Calculated properties

1. m-ZrO2, Cl_O center, charge 0, spin 1/2, on the O site with 3 Zr at a mean 2.09 Å, about C1 symmetry, nucleus: Zr with 6 O at 2.10 to 2.27 Å and 1 Cl at 2.44 Å, with the most spin: DD-PBE0 on HSE06 geometries (remark: not checked against measurements) quadrupole coupling eQVzz/h of ⁹¹Zr -24.4 MHz
2. HfZrO4 (Pc), F_O–H_i center, polar orthorhombic phase, Hf and Zr in alternate (001) planes, charge -1, spin 1/2, on the O site with 1 Hf and 2 Zr at a mean 2.11 Å, about C1 symmetry, nucleus: Zr with 1 H at 2.04 Å, 6 O at 2.06 to 2.55 Å and 1 F at 2.50 Å, 3.51 Å from the atom with the most spin: DD-PBE0 on HSE06 geometries (remark: not checked against measurements; this charge is never the stable one) quadrupole coupling eQVzz/h of ⁹¹Zr 32.0 MHz